DFT results

With GGA-PBEsol, we obtain for tetragonal MgGeN2 (space group I-42d) a volume of 11.8 Å³ per atom.